[transition-state theory on ωB97M-V//r2SCAN+rVV10] a-HfO2 with a surface OH coverage of 6.7 per nm², reaction O-H* + HfCp(OMe)3 → O-Hf(OMe)3* + CpH (HfCp(OMe)3 = (cyclopentadienyl)trimethoxohafnium) at a full inhibitor layer of butanethiol (bound by BuSH + OH* → C4H9S* + H2O; 3.3 per nm²), at a gas pressure of 10 Pa, in a 1.19 nm² simulation cell (remark: not checked against measurements; one patch of a glass that a learned potential made; with estimated vibrations): log10 of the net turnover frequency in s⁻¹ at 150 °C, neglecting competing reactions = -17.4, log10 of the net turnover frequency in s⁻¹ at 250 °C, neglecting competing reactions = -15.5, log10 of the net turnover frequency in s⁻¹ at 350 °C, neglecting competing reactions = -14.1